Computed values

AlAs (F4̄3m), As on Al's site at the As core of the 30° Shockley partial, Burgers vector 1/6⟨112⟩, line along ⟨110⟩, glide plane (111), core structure: glide set, with its core atoms paired along the line, one defect per 16.1 Å of line; r2SCAN; distance between arsenic and its closest atom in the bulk, charge +1 2.55 angstrom; Löwdin partial charge of As in the bulk for the +1 charge state 0.25 e; m_Hirshfeld(As) in the bulk, q = +1 0.07 Bohr magnetons